Calculated properties

formula; space group; case; functional; result
CuPtZn3 (001) surface; C2/c, #15; 8.7-Å-thick slab; DFT-r2SCAN; calculated energy gap 0.00 eV
C2V3; Cmcm, #63; Ti_V (4-fold site), substituted fraction x = 1/18; r2SCAN+rVV10; ΔE_sub -0.11 eV